Nb3Te4(10-10) surface (space group P63/m)
functional: DFT-r2SCAN
adsorption energy of H less that of N by r2SCAN: 0.974 eV